{"compound": "trigonal Sn2GeSeTe2", "space_group": "P3m1", "system": "ε_biax = +1% in the (0001) plane", "method": "GGA-PBEsol", "lattice constant a [Å]": 4.305, "lattice parameter c [Å]": 10.52, "density ρ [g/cm³]": 6.335, "mean NN distance [Å]": 2.943, "shortest center-to-vertex distance in the Te coordination polyhedron [Å]": 2.899, "longest center-to-vertex distance in the Te coordination polyhedron [Å]": 3.234}
{"compound": "monoclinic SnGeSi2O8", "space_group": "Pm", "system": "ε_biax = +0.75% in the (001) plane", "method": "GGA-PBEsol", "lattice constant a [Å]": 4.394, "cell length b [Å]": 2.888, "lattice parameter c [Å]": 8.820, "density ρ [g/cm³]": 5.570, "mean NN distance [Å]": 1.836, "shortest center-to-vertex distance in the Si coordination polyhedron [Å]": 1.777}